{"formula": "cubic aluminum phosphide", "case": "Te on the P site", "xc": "r²SCAN", "Q_Bader(Te), q = +1 [e]": -1.49}
{"formula": "MgZn7Se8", "sg": "F-43m", "case": "Te on Se's site, an ordered alloy, on the 16e site with 4 Zn neighbours at a mean 2.47 Å", "xc": "r²SCAN", "Q_Bader(Te), q = 0 [e]": -0.61}